Simulation summary

r2SCAN run on non-crystalline In–Ga–Zn oxide with [In]:[Ga]:[Zn] = 3:1:1, In atom (bonded to 6 O; 3.52 Å from the defect) at an O vacancy holding one H (charge -1; as H on metal; the missing O was bonded to 2 In and 2 Zn; nearest metals Zn at 1.7 Å, In at 2.2 Å, Zn at 2.3 Å, In at 2.6 Å and Zn at 3.7 Å) (remark: such values missed their lab check, which had only other elements; a learned potential made the glass; it may ionize in a larger cell; metals trap two of the electrons, and in HSE06 such forms are almost never as stable as charge +1; the sign means little, as η is near 1) finished: C_Q(¹¹⁵In) = 178 MHz, asymmetry ηQ of the quadrupole coupling tensor = 0.95
r2SCAN run on interstitial H in amorphous In-Ge-O with an In/Ge atomic ratio of 5/1 (remark: a learned potential made the glass; not checked against measurements; the RPA puts such levels lower in energy) finished: SD over sites of the (+1/-1) CTL (hydridic H only at q = -1) = 0.16 eV
r²SCAN+rVV10 run on a free-standing (-111) film of 6 cation layers cut from monoclinic (P21/c) HfO2, bare, doped with 2 Sm for Hf and 1 O vacancy per 44 Å² cell, dopants in the second cation layer (remark: not checked against measurements; includes a move of the O vacancy to the surface) finished: smallest separation between samarium and a vacant oxygen site = 4.59 Å
LAK on r²SCAN geometries run on amorphous In-Zn oxide (In:Zn = 1:2), O atom (bonded to 1 In and 3 Zn; 3.37 Å from the defect) at an O vacancy (charge 0; the missing O was bonded to 1 In and 3 Zn; nearest metals Zn at 1.7 Å, In at 2.4 Å, Zn at 2.4 Å, Zn at 2.7 Å and Zn at 3.0 Å) (remark: such values missed their lab check; a learned potential made the glass) finished: ¹⁷O quadrupole coupling constant (C_Q) = -1.97 MHz